Calculated properties

When Y on C's site in 4H-SiC (P63mc) (4H polytype, quasi-cubic (k) C site, charge +2, 1 unpaired electron, Y relaxed off the site) is calculated with DFT-HSE06 (remark: from a small supercell, whose images affect the defect strongly), the smallest eigenvalue of the on-site force-constant matrix of Y is 9.4 eV/Å², the middle eigenvalue of the on-site force-constant matrix of Y is 19.4 eV/Å² and the on-site force constant of Y along the stiffest direction is 40.3 eV/Å².